Ag5PTe6 (C2/m); r2SCAN+rVV10; resistivity–mean free path product along the worst axis 19.2 ×10⁻¹⁶ Ω m²
nickel aluminum selenide (Ni2Al2Se5) (P-3m1); r2SCAN+rVV10; average Bader volume per Ni atom 11.5 Å^3; average Bader volume per Al atom 6.4 Å^3; average Bader volume per Se atom 30.5 Å^3
strontium phosphide (Ia-3); r2SCAN+rVV10; nearest-neighbour Sr–P distance 3.03 Å
gadolinium ruthenium oxide (Gd2RuO6) (C2/c); r²SCAN; mh* at 28° from [101] 22 m0; b-axis hole effective mass 41 m0
CdC7H2O6·3H2O (P1); r²SCAN; elastic constant C24 8.8 GPa; elastic constant C25 -2.0 GPa; elastic constant C26 -13.7 GPa; elastic constant C34 24.6 GPa; elastic constant C35 3.1 GPa; elastic constant C36 -8.7 GPa
CeNbGe3 (P63/mmc); r²SCAN; resistivity–mean free path product along the worst axis 38.7 ×10⁻¹⁶ Ω m²
Y-Hf-Pd compound YHfPd2 (P4/mmm); r²SCAN; unscreened free-carrier plasma energy ħω_p 5.13 eV; minimum Drude plasma frequency over polarization directions 3.90 eV; energy of the lowest plasmon mode 11.43 eV; −ε′/ε″ (633 nm) 0.52; fraction of incident sunlight absorbed by an opaque specimen 41 %; visible transmittance T_vis at a film thickness of 10 nm 47 %
sodium thallium cadmium chloride (Na3Tl3CdCl8) (R-3m); HSE; theoretical energy gap 3.8 eV
Y3Ir2 (R-3); r²SCAN; per-atom electron population of the occupied Y(4d) states 2.0; centre of gravity of the occupied Y 4d states with respect to the Fermi energy -2.53 eV; per-atom electron population of the occupied Ir(5d) states 8.2; centre of gravity of the occupied Ir 5d states with respect to the Fermi energy -2.57 eV
Zr2C (P42/mnm); r²SCAN; per-atom electron population of the occupied Zr(4d) states 2.9; centre of gravity of the occupied Zr 4d states with respect to the Fermi energy -1.85 eV; per-atom electron population of the occupied C(2p) states 3.3; centre of gravity of the occupied C 2p states with respect to the Fermi energy -2.90 eV
Tb-Zn compound TbZn3 (Pnma); r²SCAN; compression modulus 81 GPa
manganese cobalt silicide (Mn5Co6Si) (Immm); r2SCAN with spin–orbit coupling; magnetocrystalline anisotropy constant 0.14 MJ/m³; MAE 0.011 meV per magnetic atom; anisotropy field 0.19 T; dimensionless magnetic hardness (κ) 0.23; theoretical limit of the magnetic energy product (BH)_max 247 kJ/m³; spin magnetization 1.81 T